DFT results

According to HSE06, monoclinic plumbic oxide (PbO$_2$) (#12) has a calculated band gap of 0.92 eV. Experimentally, PbO2 (β, P42/mnm) has an optical gap of 1.7 eV.
According to r²SCAN+D3(BJ), trigonal Tl$_3$Ga$_3$S$_3$Te$_2$Se (#157) (remark: without LO-TO splitting) has a highest-frequency Γ mode without LO–TO splitting of 265 1/cm.
At the PET-OMAD-S (machine-learned potential) level, Mg2ScPd3 (P4/mmm) (+1.5% uniaxial strain along [110]) shows a ΔE vs. the undeformed cell of 0.954 meV per atom and a uniaxial stress σ (positive in tension) of 1.367 GPa.
According to GFN1-xTB (tight binding), rhombohedral Pb$_3$SnSe$_3$Te (#160) has a minimum optical phonon frequency ω$_{min}$ at the Γ point (imaginary modes negative) of 34.32 1/cm.
According to r²SCAN, monoclinic ordered SnSe$_{0.2}$Te$_{0.8}$ (#12) has an average nearest-neighbor distance around Sn (CN = 6) of 3.152 Å.
At the PET-OMAD-S (machine-learned potential) level, WAu5 (Cmmm) shows an enthalpy of formation of 0.33 eV per atom.
At the PBEsol level, hexagonal Ti$_2$Nb$_3$CN$_4$ (#187) (remark: without LO-TO splitting) shows a highest-frequency Γ mode without LO–TO splitting of 655 1/cm.
According to HSE06, tetragonal OsGaTl (#107) has a calculated band gap of 0.00 eV.